DFT results

crystal  case  method  remark  result
the reaction (Cp)* → cyclo[CCHCHCHCH]* + H* on Si-terminated HfSi(210) (axes b < c < a)  -  RPBE//rev-vdW-DF2  -  activation barrier relative to the adsorbed reactant 1.67 eV
reaction Al(CH3)3* → Al(CH3)2* + CH3* on Al-terminated RuAl(100) precovered with 2.5 (EtCp) per nm²  1.61 nm² cell  r²SCAN+rVV10//rev-vdW-DF2  the same calculation in rev-vdW-DF2 missed its lab check on clean surfaces' barriers; the barrier may be far too high, as the path may not begin at the reactant's lowest pose; the saddle has no imaginary mode on a rigid slab; the layer rearranges into a higher form than its reference, and a lower one may exist; the search may have missed a lower arrangement of the layer  activation barrier relative to the adsorbed reactant 0.81 eV
N2O* → N2* + O* on Ru(0001) precovered with 2.9 CH2CHCH2/nm²  1.02 nm² cell  r²SCAN+rVV10//rev-vdW-DF2  the same calculation in rev-vdW-DF2 missed its lab check on clean surfaces' barriers  activation barrier relative to the adsorbed reactant 0.19 eV; ETS − E(separately adsorbed products) 2.83 eV; apparent activation barrier, referenced to the gas-phase reactant -1.61 eV
the reaction AlH(acac)* → Al(acac)* + H* on Al/Cu-terminated θ-CuAl2(101)  acac: acetylacetonate  r²SCAN+rVV10//rev-vdW-DF2  the same calculation in rev-vdW-DF2 missed its lab check  activation barrier relative to the adsorbed reactant 0.60 eV
dissociation of TaF5* into TaF4* and F* on the Al-terminated Al3Ta(110) surface precovered with 17.2 Al atoms/nm²  1.4 nm² cell  RPBE//rev-vdW-DF2  the reactant is unbound in this method, so this means little  activation barrier relative to the adsorbed reactant 0.45 eV
the reaction CH3CH2CH3* → CH3CH2CH2* + H* on Al/Cu-terminated η2-CuAl(001) (axes b < c < a)  -  RPBE//rev-vdW-DF2  the reactant is unbound in this method, so this means little  activation barrier relative to the adsorbed reactant 1.51 eV
the reaction Co(CO)3(NO)* → Co(CO)3* + NO* on Al/Co-terminated CoAl(110) precovered with 4.4 CH3 per nm²  0.91 nm² cell  optB88-vdW//rev-vdW-DF2  the same calculation in rev-vdW-DF2 missed its lab check on clean surfaces' barriers; the layer rearranges into a higher form than its reference, and a lower one may exist; the barrier may be too high, as the path starts above the reactants' lowest state; the saddle has no imaginary mode on a rigid slab  activation barrier relative to the adsorbed reactant 0.74 eV
surface reaction BH2OC(CH3)(CHC(CH3)(O))_ads → acac_ads + BH2_ads on Mo(110)  acac: acetylacetonate  rev-vdW-DF2  this method missed its lab check; a lower, chelated state may have been missed  activation barrier relative to the adsorbed reactant 0.53 eV
reaction Mo(N(CH3)2)4* → Mo(CH3NCH2)(N(CH3)2)3* + H* on Mo/Si-terminated tetragonal MoSi2(110)  -  optB88-vdW//rev-vdW-DF2  the same calculation in rev-vdW-DF2 missed its lab check  activation barrier relative to the adsorbed reactant 0.67 eV; apparent activation barrier, referenced to the gas-phase reactant -3.41 eV
adsorbed SiH2Cl2 → adsorbed SiHCl2 + adsorbed H on Ni/Si-terminated NiSi(111) bearing 1.9 Me-amd ligands per nm²  1.54 nm² cell, Me-amd: N,N'-dimethylacetamidinate  r²SCAN+rVV10//rev-vdW-DF2  the same calculation in rev-vdW-DF2 missed its lab check on clean surfaces' barriers; an adsorbed state may be short-lived; the barrier may be too high, as the path starts above the reactants' lowest state; the layer rearranges into a higher form than its reference, and a lower one may exist; the search may have missed a lower arrangement of the layer; the saddle is mainly another motion than the bond's breaking  activation barrier relative to the adsorbed reactant 0.47 eV
elementary step AlH2(N(CH3)2)* → AlH(N(CH3)2)* + H* over the Al-terminated Ni2Al3(10-11) slab  -  rev-vdW-DF2  this method missed its lab check  activation barrier relative to the adsorbed reactant 0.52 eV; apparent activation barrier, referenced to the gas-phase reactant -2.13 eV
the reaction CH3* → CH2* + H* on Ni-terminated δ-Ni2Si(100) (axes b < a < c) precovered with 7.6 CH3 per nm²  1.05 nm² cell  rev-vdW-DF2  this method missed its lab check on clean surfaces' barriers; the layer rearranges into a higher form than its reference, and a lower one may exist; the search may have missed a lower arrangement of the layer  activation barrier relative to the adsorbed reactant 0.60 eV; ETS − E(separately adsorbed products) 0.31 eV; ΔΔE_TS (covered − clean, each vs. gas phase) 1.13 eV
decomposition of surface-bound CH3CH2I to surface-bound CH2CH2I and H on Rh(111) with 5.0 coadsorbed I atoms per nm²  1.01 nm² cell  r²SCAN+rVV10//rev-vdW-DF2  the same calculation in rev-vdW-DF2 missed its lab check on clean surfaces' barriers; the slab's lower magnetic state isn't used  activation barrier relative to the adsorbed reactant 1.11 eV; apparent activation barrier, referenced to the gas-phase reactant 0.38 eV; ΔΔE_TS (covered − clean, each vs. gas phase) 1.74 eV
the reaction SiHCl3* → SiHCl2* + Cl* on Co/Si-terminated CoSi(100) precovered with 3.2 Me-amd per nm²  1.56 nm² cell, Me-amd: N,N'-dimethylacetamidinate  RPBE//rev-vdW-DF2  the layer has a lower arrangement that the search missed; the barrier may be too low, as DFT didn't follow the whole path  activation barrier relative to the adsorbed reactant 1.17 eV; apparent activation barrier, referenced to the gas-phase reactant 1.21 eV
CH2CCH2O* → CHCCH2O* + H* on Co(0001)  -  rev-vdW-DF2  this method missed its lab check  activation barrier relative to the adsorbed reactant 0.25 eV
rearrangement of adsorbed Ta(CH3O)4(NH) to adsorbed Ta(CH3OH)(CH3O)3N on the N-terminated (10-11) surface of ε-TaN  -  rev-vdW-DF2  this method missed its lab check  activation barrier relative to the adsorbed reactant 1.24 eV
the reaction NiH(tmeda)Cl* → Ni(tmeda)Cl* + H* on Al-terminated NiAl(100)  tmeda: tetramethylethylenediamine  r²SCAN+rVV10//rev-vdW-DF2  the same calculation in rev-vdW-DF2 missed its lab check  activation barrier relative to the adsorbed reactant 0.61 eV
cyclo[CH(SiCl)CHCHCHCH](a) → cyclo[CH(Si)CHCHCHCH](a) + Cl(a) step on a Mo5Si3(110) slab with Si termination  -  r²SCAN+rVV10//rev-vdW-DF2  the same calculation in rev-vdW-DF2 missed its lab check  activation barrier relative to the adsorbed reactant 1.01 eV
CH3NN* → CH2NN* + H* on Pt(111)  -  RPBE//rev-vdW-DF2  -  activation barrier relative to the adsorbed reactant 1.41 eV
cyclo[CH(SiI)CHCHCHCH](ads) → cyclo[CH(Si)CHCHCHCH](ads) + I(ads) on Si-terminated ZrSi2(021), axes ordered c < a < b  -  r²SCAN+rVV10//rev-vdW-DF2  the same calculation in rev-vdW-DF2 missed its lab check  activation barrier relative to the adsorbed reactant 0.36 eV
the reaction CH3C* → CH2C* + H* on Ir(100)  -  RPBE//rev-vdW-DF2  -  activation barrier relative to the adsorbed reactant 0.92 eV
surface reaction SiI2CH3(ads) → SiICH3(ads) + I(ads) on ScSi(010) with mixed Sc/Si termination (c < a < b)  -  RPBE//rev-vdW-DF2  further bonds break past the saddle; the top lies below the separated reactants or products  activation barrier relative to the adsorbed reactant 0.04 eV
H2* → 2 H* on silicon-terminated NiSi2(111) precovered with 9.5 chlorine atoms per square nanometre  1.15 nm² cell  rev-vdW-DF2  this method missed its lab check on clean surfaces' barriers; the surface itself rearranges; DFT didn't follow the whole path  activation barrier relative to the adsorbed reactant 0.99 eV; ETS − E(separately adsorbed products) 1.10 eV; apparent activation barrier, referenced to the gas-phase reactant 0.93 eV; ΔΔE_TS (covered − clean, each vs. gas phase) 0.18 eV
the reaction SiI3N(C(CH3)(NCH3))(CH3)* → Me-amd* + SiI3* on Co/Si-terminated CoSi2(110)  Me-amd: N,N'-dimethylacetamidinate  rev-vdW-DF2  this method missed its lab check; a lower, chelated state may have been missed; the saddle is mainly another motion than the bond's breaking; further bonds break past the saddle  activation barrier relative to the adsorbed reactant 0.34 eV